DFT results

CuFeSb, (112̄0) surface slab, thickness ~8 Å, Pd replacing the outermost Cu atoms
functional: GGA-PBEsol
net magnetic moment: 0.79 μB per atom

Hf₂FeN₂ (#139)
functional: HSE
net magnetic moment: 0.31 μB per atom

CuMoO₄ (cupric molybdate) (#63), (1 1 0) surface, d_slab = 4.8 Å
functional: HSE
remark: doubtful
net magnetic moment: 0.17 μB per atom

ErAu₄ (#87)
functional: PBEsol+U
net magnetic moment: 0.61 μB per atom

double perovskite La₂CoPtO₆, (0 1 0) surface, d_slab = 8.7 Å
functional: r²SCAN
net magnetic moment: 0.37 μB per atom

RuCu, (112̄0) surface slab, thickness ~8 Å, Mn replacing the outermost Ru atoms
functional: r²SCAN
remark: doubtful
net magnetic moment: 0.46 μB per atom

RbCuMnTeS (#20)
functional: HSE
remark: not the ground state
net magnetic moment: 1.00 μB per atom

VBiO₃ (#62), (1 0 0) surface, d_slab = 5.6 Å
functional: HSE
net magnetic moment: 0.20 μB per atom

TaMn₂Co₃ (#65), (0 1 0) surface, d_slab = 18.5 Å
functional: GGA-PBEsol
net magnetic moment: 1.52 μB per atom

Rh2Co8Pt (C2/m)
functional: HSE
remark: doubtful: the run may have ended in a false, metastable or unconverged electronic or spin state
net magnetic moment: 1.67 μB per atom

Sc3RuCo2Sn3 (P-62m)
functional: vdW-DF2
net magnetic moment: 0.04 μB per atom

CaCo₂B₂N (#139), (1 0 0) surface, d_slab = 6.9 Å
functional: HSE
net magnetic moment: 0.49 μB per atom

Fe₄Pd₃Ni (#12), (0 1 0) surface, d_slab = 5.4 Å
functional: GGA-PBEsol
net magnetic moment: 1.68 μB per atom

half-Heusler NiMnSb (#216), (1 1 0) surface, d_slab = 10.3 Å
functional: DFT-LDA
net magnetic moment: 1.33 μB per atom

NpPt (#63), (0 1 0) surface, d_slab = 15.4 Å
functional: GGA-PBEsol
net magnetic moment: 2.01 μB per atom

MgV₅Ru₆, (001) surface slab, approx. thickness: 13 Å, orientation: {110} (parent cubic basis), substitution: Ni for outermost Ru
functional: AM05
net magnetic moment: 0.21 μB per atom

Co₂Ag₃Al₃ (#8), (0 1 0) surface, d_slab = 4.3 Å
functional: HSE
net magnetic moment: 0.47 μB per atom

MgCo₅Ga₄ (#123), (1 0 1) surface, d_slab = 11.2 Å
functional: GAM
net magnetic moment: 0.18 μB per atom

RuInO₄ (#13), (0 0 1) surface, d_slab = 5.2 Å
functional: r²SCAN
remark: not the ground state
net magnetic moment: 0.17 μB per atom

Co₂PtNi₈ (#12), (0 0 1) surface, d_slab = 5.4 Å
functional: GGA-PBEsol
net magnetic moment: 0.89 μB per atom

CeSbTe (P4/nmm), (100) surface, 8.6 Å film
functional: PBEsol+SOC
net magnetic moment: 0.20 μB per atom

Co₃Pt₄Cu (#123), (1 1 0) surface, d_slab = 9.5 Å
functional: HISS
remark: doubtful: the cells may be in different spin or electronic states, so their differences needn't come from the stated change
net magnetic moment: 1.05 μB per atom

CoAl₅ (#164)
functional: optB88-vdW
net magnetic moment: 0.08 μB per atom

Ba₂LaRhO₆ (#225), (1 1 0) surface, d_slab = 9.0 Å
functional: GGA-PBEsol
net magnetic moment: 0.20 μB per atom

FeIr₂Pd (#160), (112̄0) surface, d_slab = 8.1 Å
functional: GGA-PBEsol
net magnetic moment: 0.65 μB per atom

Zr₄VCN₄ (#107), (1 1 0) surface, d_slab = 9.0 Å
functional: r²SCAN
net magnetic moment: 0.21 μB per atom

PuOs₂Si₂ (#139)
functional: DFT-LDA
net magnetic moment: 0.98 μB per atom

Ta3Nb4Rh, (110) film, about 9 Å thick, with V for the outermost Nb
functional: HSE
net magnetic moment: 0.64 μB per atom

Pt₆Ni₂Al, (001) surface slab, thickness ≈ 8 Å, indices referred to the ordered cell, Ir substituted for the outermost Pt
functional: GGA-PBEsol
remark: doubtful
net magnetic moment: 0.10 μB per atom

MnRh2Ga (Fm-3m), (110) surface, 8.4 Å film
functional: r²SCAN
net magnetic moment: 1.20 μB per atom

CrRu₂ (#62), (0 1 0) surface, d_slab = 4.0 Å
functional: PBEsol+SOC
net magnetic moment: 0.37 μB per atom

Pt₄Ni₄Ga, (100) surface slab, thickness ≈ 8 Å, indices referred to the ordered cell, Co substituted for the outermost Ni
functional: r²SCAN
net magnetic moment: 0.69 μB per atom